According to PBEsol, a neutral zirconium antisite on the titanium site (Zr<sub>Ti</sub>) in ordered Zr<sub>0.5</sub>Ti<sub>0.5</sub>Si<sub>2</sub> (Amm2, orthorhombic) (30 atoms/cell) has a density of electronic states g(E) within roughly 0.4 eV on either side of the Fermi level of 0.276 states/eV per atom.